Calculated properties

Within HSE06, rhombohedral Al4 As3 Ga1 N2 [R3m] is found to have a near-Fermi-level density of states (DOS, window half-width ≈ 0.2 eV) of 0.059 states/eV per atom. Within optPBE-vdW, orthorhombic Cu2 Nb1 Ta2 W1 [Cmmm] (at the lattice parameters of Ta2NbWRu2) is found to have a near-Fermi-level density of states (DOS, window half-width ≈ 0.2 eV) of 0.617 states/eV per atom. monoclinic ordered Cd0.5Hg0.5BiAs [Pm] was studied in optPBE-vdW, where its near-Fermi-level density of states (DOS, window half-width ≈ 0.2 eV) equals 0.298 states/eV per atom. Within WC, rhombohedral Ag1 Lu1 Zn2 [R-3m] (at the lattice parameters of LaAgZn2) is found to have a near-Fermi-level density of states (DOS, window half-width ≈ 0.2 eV) of 0.725 states/eV per atom and a Fermi velocity averaged over the Fermi surface of 5.695 10⁵ m/s. Within r²SCAN, dhcp gold is found to have a near-Fermi-level density of states (DOS, window half-width ≈ 0.2 eV) of 0.276 states/eV per atom and a Fermi velocity averaged over the Fermi surface of 13.96 10⁵ m/s. WMoIrCu [Pmmm] was studied in r²SCAN, where its near-Fermi-level density of states (DOS, window half-width ≈ 0.2 eV) equals 0.837 states/eV per atom and its Fermi velocity averaged over the Fermi surface equals 4.106 10⁵ m/s. tetragonal Al1 Cu1 Ti2 [P4/mmm] was studied in optB86b-vdW+SOC, where its near-Fermi-level density of states (DOS, window half-width ≈ 0.2 eV) equals 1.183 states/eV per atom. Within HSE06, hexagonal S1 Sc2 [P63mc] is found to have a near-Fermi-level density of states (DOS, window half-width ≈ 0.2 eV) of 0.704 states/eV per atom. Within LAK, orthorhombic Pd1 Pt1 Si2 [Pmn21] (at the lattice parameters of CoPtSi2) is found to have a near-Fermi-level density of states (DOS, window half-width ≈ 0.2 eV) of 0.238 states/eV per atom. Within HSE06, orthorhombic Ag3 Au1 La2 [Pmm2] is found to have a near-Fermi-level density of states (DOS, window half-width ≈ 0.2 eV) of 0.630 states/eV per atom. orthorhombic Pt1 Ru1 [Pmma] (at the lattice parameters of RuRh) was studied in r2SCAN+rVV10, where its near-Fermi-level density of states (DOS, window half-width ≈ 0.2 eV) equals 1.349 states/eV per atom and its Fermi velocity averaged over the Fermi surface equals 3.439 10⁵ m/s. tetragonal Ag1 Cd1 Pt1 Zn1 [P4mm] was studied in WC, where its near-Fermi-level density of states (DOS, window half-width ≈ 0.2 eV) equals 0.317 states/eV per atom. CaAu4Ag2 [I4/mmm] was studied in GGA-PBEsol, where its near-Fermi-level density of states (DOS, window half-width ≈ 0.2 eV) equals 0.322 states/eV per atom, its G_H equals 27.42 GPa, its Young's modulus E in the Hill approximation equals 76.09 GPa, its elastic tensor component C11 equals 147.3 GPa, its elastic tensor component C12 equals 101.0 GPa and its elastic tensor component C13 equals 81.46 GPa. Within LDA, Y3TiO [Pm-3m] is found to have a near-Fermi-level density of states (DOS, window half-width ≈ 0.2 eV) of 1.240 states/eV per atom and a maximum local spin moment of 0.000 μB. Within r2SCAN+rVV10, tetragonal Ag1 Au1 Pt1 Y1 [I-4m2] is found to have a near-Fermi-level density of states (DOS, window half-width ≈ 0.2 eV) of 0.413 states/eV per atom and a Fermi velocity averaged over the Fermi surface of 5.399 10⁵ m/s. hexagonal B1 Si2 Ta6 [P-62m] was studied in GGA-PBEsol, where its near-Fermi-level density of states (DOS, window half-width ≈ 0.2 eV) equals 0.980 states/eV per atom. Within r²SCAN, tetragonal Br1 I5 Mn1 Rb2 [I4mm] is found to have a near-Fermi-level density of states (DOS, window half-width ≈ 0.2 eV) of 0.310 states/eV per atom, a spin polarisation in the vicinity of the Fermi level of 35.24 % and a maximum local spin moment of 3.643 μB. Within r²SCAN, ZrV4W [F-43m] (at 3 GPa) is found to have a near-Fermi-level density of states (DOS, window half-width ≈ 0.2 eV) of 1.421 states/eV per atom. MnAu2Ga [Fm-3m] (-1.2% uniaxial strain along [110]) was studied in HSE06, where its near-Fermi-level density of states (DOS, window half-width ≈ 0.2 eV) equals 0.274 states/eV per atom, its spin polarisation in the vicinity of the Fermi level equals -16.28 % and its maximum local spin moment equals 4.493 μB. Within r²SCAN, YZr3 [P4/mmm] is found to have a near-Fermi-level density of states (DOS, window half-width ≈ 0.2 eV) of 1.311 states/eV per atom, a Fermi velocity averaged over the Fermi surface of 2.808 10⁵ m/s, an orientationally averaged unscreened plasma frequency of 3.798 eV, a bare in-plane plasma frequency ω_p,ab of 3.794 eV, an intraband plasma energy for polarisation parallel to the c axis of 3.806 eV and a bulk resistivity × MFP, directional mean of 12.95 10⁻¹⁶ Ω m². Within GGA-PBEsol, tetragonal Ba2 O6 Sn1 Ta1 [P4/mmm] (external pressure of 4 GPa) is found to have a near-Fermi-level density of states (DOS, window half-width ≈ 0.2 eV) of 0.169 states/eV per atom. MgScPtAu [F-43m] was studied in GGA-PBEsol, where its near-Fermi-level density of states (DOS, window half-width ≈ 0.2 eV) equals 0.487 states/eV per atom, its Fermi velocity averaged over the Fermi surface equals 7.959 10⁵ m/s, its G_H equals 39.99 GPa, its Young's modulus E in the Hill approximation equals 108.4 GPa, its elastic tensor component C11 equals 154.0 GPa and its elastic tensor component C12 equals 110.0 GPa. Within LDA, orthorhombic ordered CdSnS0.5SeTe0.5 [Pmm2] (at the lattice parameters of Sn2Pb2SSe2Te) is found to have a near-Fermi-level density of states (DOS, window half-width ≈ 0.2 eV) of 0.222 states/eV per atom. tetragonal Co2 Fe1 N1 Pd1 [P4/mmm] was studied in r2SCAN+rVV10, where its near-Fermi-level density of states (DOS, window half-width ≈ 0.2 eV) equals 0.562 states/eV per atom, its spin polarisation in the vicinity of the Fermi level equals -74.49 % and its maximum local spin moment equals 2.921 μB. tetragonal Hf1 Sn1 V1 [I4/mmm] was studied in HSE06, where its near-Fermi-level density of states (DOS, window half-width ≈ 0.2 eV) equals 0.429 states/eV per atom, its G_H equals 46.99 GPa, its Young's modulus E in the Hill approximation equals 126.8 GPa, its elastic tensor component C11 equals 153.0 GPa, its elastic tensor component C12 equals 138.9 GPa and its elastic tensor component C13 equals 116.4 GPa. hexagonal titanium arsenide [P63/mmc] was studied in GGA-PBEsol, where its near-Fermi-level density of states (DOS, window half-width ≈ 0.2 eV) equals 0.422 states/eV per atom. Within vdW-DF3-opt2, cubic Al1 Au2 [Fm-3m] is found to have a near-Fermi-level density of states (DOS, window half-width ≈ 0.2 eV) of 0.337 states/eV per atom and a Fermi velocity averaged over the Fermi surface of 12.95 10⁵ m/s. HfMo2C3 [P-3m1] was studied in HISS+SOC, where its near-Fermi-level density of states (DOS, window half-width ≈ 0.2 eV) equals 0.441 states/eV per atom. LaPdSi [P-6m2] (+1.2% uniaxial strain along [1-100]) was studied in GGA-PBEsol, where its near-Fermi-level density of states (DOS, window half-width ≈ 0.2 eV) equals 0.823 states/eV per atom, its Fermi velocity averaged over the Fermi surface equals 3.514 10⁵ m/s, its strain energy per atom equals 0.819 meV atom⁻¹ and its uniaxial stress (tension positive) equals 0.897 GPa. orthorhombic Al2 Bi3 Ga2 P1 [Amm2] was studied in optB86b-vdW, where its near-Fermi-level density of states (DOS, window half-width ≈ 0.2 eV) equals 0.104 states/eV per atom. Within GGA-PBEsol, tetragonal ordered Zr2Ge0.5Si0.5 [I422] (biaxially strained by -3% in the (100) plane) is found to have a near-Fermi-level density of states (DOS, window half-width ≈ 0.2 eV) of 0.474 states/eV per atom, a strain energy per atom of 30.71 meV atom⁻¹ and a mean in-plane normal stress in the tension-positive convention of -8.950 GPa. Within MS0, orthorhombic C1 Hf3 N3 Zr1 [Pmmm] is found to have a near-Fermi-level density of states (DOS, window half-width ≈ 0.2 eV) of 0.286 states/eV per atom.